{"formula": "silicon (100)-(2×1) with a single fluorine on each dimer atom", "case": "etch step F2(g) → F (on a further Si) + F (on its neighbour Si and the site's own Si), with the surface's Si-Si (the named bond) parted (the first reaction of F2 near the Si-Si back bond of (*Si)2(*SiF)SiF), A = 1.18 nm² per surface cell", "xc": "RPBE//r2SCAN+rVV10", "remark": "not checked against measurements", "ΔE_ads before reaction (negative if bound) [eV]": 0.18, "reaction energy relative to the separated reactants [eV]": -4.87}
{"formula": "α-cristobalite SiO2(101) with 4.9 single silanols per nm²", "case": "reaction O-Ru(C5H5)* + H2 → O-RuH* + CpH (co-reactant's ligand exchange; following O-H* + RuCp2 → O-Ru(C5H5)* + CpH; the grafted Ru is bonded to one O and one OH of the surface), 1.63 nm² cell", "xc": "rev-vdW-DF2//r2SCAN+rVV10", "remark": "not checked against measurements", "adsorption energy of the reactant before it reacts (negative values mean binding) [eV]": -0.35, "energy of the separated products relative to the separated reactants [eV]": 3.01, "reaction energy at the most stable site found, from separated reactants to separated products [eV]": 2.99, "reaction energy from separated reactants to adsorbed products, before desorption [eV]": 0.14, "E_des (product) [eV]": 2.87}